Si, V(Si)–Se(Si) complex, energetically preferred configuration in each charge state; DD-r2SCAN (remark: the spin is unsure); V_rel (q = 0) -9.5 Å³; dE_f/dε for biaxial strain in the (001) plane, tension positive, q = 0 74 meV/%; dE_f/dε for uniaxial stress ∥ [110] (ε > 0 in tension, q = 0, min. over orientations) 2 meV/%; strain derivative of the defect formation energy for uniaxial stress along [110] (tensile strain positive), charge state 0, maximum over defect orientations 68 meV/%